First-principles data

Calculations on V6Sc4C9 (space group #8) (NM calculation) with DFT-r2SCAN yield a density of 4.89 g/cc, an E_coh of 6.51 eV per atom and a Fermi-level density of states of 0.30 per eV per atom. With DFT-r2SCAN, we obtain for Hf4C3N (space group #221) a density of 12.93 g/cc, a formation energy with respect to competing phases of 2 meV atom⁻¹, an E_coh of 7.98 eV per atom and a Fermi-level density of states of 0.16 per eV per atom. Calculations on ReW (space group #12) with DFT-r2SCAN yield a density of 19.98 g/cc, an E_coh of 7.67 eV per atom and a Fermi-level density of states of 0.537 per eV per atom. With r²SCAN+rVV10, we obtain for SnTeO4F2 (space group #113) (NM calculation) a density of 5.88 g/cc and an E_coh of 4.06 eV per atom. Calculations on Ca6Mg19Al4 (space group F-43m) with DFT-r2SCAN yield a density of 1.85 g/cc, a formation energy with respect to competing phases of 20 meV atom⁻¹, an E_coh of 2.16 eV per atom and a Fermi-level density of states of 0.55 per eV per atom. Measurements on MoC (phase not stated) find a density of 9.15 g/cm³ (calculated from X-ray cell). Calculations on MoC (space group Immm) with DFT-r2SCAN yield a density of 8.63 g/cc, a formation energy with respect to competing phases of 52 meV atom⁻¹, an E_coh of 6.73 eV per atom and a Fermi-level density of states of 0.24 per eV per atom. With r²SCAN+rVV10, we obtain for Bi2Pt2RhTe4 (space group P-3m1) a density of 10.47 g/cc, a formation energy with respect to competing phases of 93 meV atom⁻¹, an E_coh of 4.01 eV per atom and a Fermi-level density of states of 0.40 per eV per atom. Calculations on Hf3SiC2 (space group #194) with DFT-r2SCAN yield a density of 11.20 g/cc, a formation energy with respect to competing phases of 58 meV atom⁻¹, an E_coh of 7.45 eV per atom and a Fermi-level density of states of 0.27 per eV per atom.